r²SCAN run on Pd2NiSn (#225), lattice fixed to that of Pd2AgSn finished: average distance from each atom to its closest neighbor = 2.793 angstrom, mean bond length between the Ni site and its 8 nearest neighbours = 2.793 angstrom
r²SCAN+rVV10 run on ordered Hf0.2Ti0.8S2 (#12), +1.6% biaxial strain in (001), no Poisson relaxation finished: average distance from each atom to its closest neighbor = 2.434 angstrom, shortest S–neighbor distance in the first coordination shell = 2.408 angstrom, maximum distance from S to its first-shell neighbors = 2.538 angstrom
PBEsol run on Au4CuIn (#156) (remark: doubtful) finished: average distance from each atom to its closest neighbor = 2.774 angstrom, lattice parameter c = 13.52 angstrom, mean bond length between the Au site and its 12 nearest neighbours = 2.904 angstrom